Calculated properties

- pristine Mo(110) compared to a-SiO₂ with a surface OH density of 4.1 per nm², initial uptake of HfCl4 with no inhibitor, precursor partial pressure 10 Pa: transition-state theory on rev-vdW-DF2//r2SCAN+rVV10 (no better than guessing on published processes) (remark: this method missed its lab check on sticking probabilities; first steps on ideal surfaces, not a film's selectivity; one patch of a glass that a learned potential made; the slab has a lower form; this approach missed its lab check on selectivity; uptake on Mo(110) may be too high) log10(R_Mo(110)/R_SiO₂) for uptake at 150 °C 0.1, log10(R_Mo(110)/R_SiO₂) for uptake at 250 °C 0.4, log10(R_Mo(110)/R_SiO₂) for uptake at 350 °C 1.0